According to r2SCAN meta-GGA, tetragonal Mg3ZnIn2(001) surface (space group P4/mmm) (terminated by Mg over In and, on the other side, terminated by In over Mg) has a mean specific surface energy of 0.77 J m⁻² and an average of the principal surface stresses (mean of both faces, tension positive) of 0.7 N/m.
At the r2SCAN meta-GGA level, hexagonal RbMg(CO3)F(0001) surface (space group P-62m) (terminated by RbF over MgCO3 and, on the other side, terminated by MgCO3 over RbF) shows a mean specific surface energy of 0.47 J m⁻², an occupied surface-state level above the bulk VBM of 0.37 eV and an average of the principal surface stresses (mean of both faces, tension positive) of 1.1 N/m.